[PET-MAD-S 1.6 (machine-learned potential)] intermetallic Ba2LiCu in P4/mmm: formation energy = 0.04 eV/atom
[HSE] cubic perovskite PbTiO3: formation energy = -2.34 eV/atom; vs experiment: PbTiO3 (P4mm): formation enthalpy -1195 kJ/mol (298 K)
[vdW-DF2] Hf1 Pt1 Se3 Te1 in P3m1: formation energy = -0.82 eV/atom
[r2SCAN+rVV10] intermetallic HfZr5Rh4Cu2 in I4mm: formation energy = -0.59 eV/atom
[MACE-MPA-0 (machine-learned potential)] intermetallic HfNbAg in P4/nmm: formation energy = -0.09 eV/atom
[HSE] intermetallic Be5Hf in P6/mmm: formation energy = -0.25 eV/atom
[DFT-LDA] intermetallic Zr3RuCd2 in P4/mmm: formation energy = -0.29 eV/atom
[GGA-PBEsol] intermetallic La2Rh in P-3m1: formation energy = -0.46 eV/atom
[DFT-LDA] yttrium scandium indium nitride (YSc2InN4) in Pmmm (remark: doubtful: it includes the strain energy of another functional's geometry): formation energy = -1.59 eV/atom
[GGA-PBEsol] PdCuAl2 in P4/mmm: formation energy = -0.57 eV/atom
[SevenNet-l3i5 (machine-learned potential)] lead zinc sulfide (Pb5ZnS6) in P-3m1: formation energy = -0.50 eV/atom
[mBEEF] SrSiAs2 in I-42d: formation energy = -0.72 eV/atom
[AM05] intermetallic TiPt3 in I4/mmm: formation energy = -0.83 eV/atom
[GGA-PBEsol] intermetallic TiMoPtNi in Pmmm: formation energy = -0.44 eV/atom
[PET-OMAD-S (machine-learned potential)] In5PAs4 in I-4m2: formation energy = -0.20 eV/atom
[DFT-LDA] thallium lithium cadmium oxide (TlLiCd3O4) in Cm (remark: doubtful: it includes the strain energy of another functional's geometry): formation energy = -1.25 eV/atom
[MACE-MPA-0 (machine-learned potential)] Mg4NbS5 in I4/m: formation energy = -1.12 eV/atom
[r²SCAN] titanium nitride (Ti4N) in Cmmm: formation energy = -0.86 eV/atom
[r2SCAN+D3(BJ)-ATM] intermetallic YZrInAl in P4mm: formation energy = -0.41 eV/atom
[MS1] Ba1 Bi2 Ca1 I2 O4 in Amm2 (remark: doubtful: it includes the strain energy of another functional's geometry): formation energy = -1.89 eV/atom
[optPBE-vdW] InAlBP3 in Pmn21: formation energy = -0.25 eV/atom
[GGA-PBEsol] B2 In5 N1 Sb6 in R3m: formation energy = 0.29 eV/atom
[WC] Mg3Zn5Ge4 in P-43m: formation energy = -0.06 eV/atom
[PET-OMAD-S (machine-learned potential)] potassium sodium platinum hydride (KNa3Pt2H4) in P-4m2: formation energy = -0.24 eV/atom
[RPA@r2SCAN] I1 Mg1 O6 Tl1 in P312: formation energy = -1.09 eV/atom
[RPA@PBEsol] Heusler TaRu2Al in Fm-3m (remark: doubtful: it includes the strain energy of another functional's geometry): formation energy = -0.76 eV/atom
[vdW-DF3-opt2] Hg1 Na2 S4 Si1 in I-42m: formation energy = -0.84 eV/atom
[r²SCAN] Mg4 S2 Se1 Te2 Zn1 in Cm: formation energy = -1.23 eV/atom
[GGA-PBEsol] sodium lithium titanium oxide (Na2Li2TiO4) in C2/m: formation energy = -2.25 eV/atom
[SevenNet-l3i5 (machine-learned potential)] rubidium indium aluminum sulfide (Rb2InAlS4) in P2/m: formation energy = -0.99 eV/atom
[MS2] C4 K3 N4 Na1 in Fmm2 (remark: doubtful: it includes the strain energy of another functional's geometry): formation energy = -0.28 eV/atom
[HSE] intermetallic Ti4PdAg3 in P4/mmm (remark: doubtful: it includes the strain energy of another functional's geometry): formation energy = 0.02 eV/atom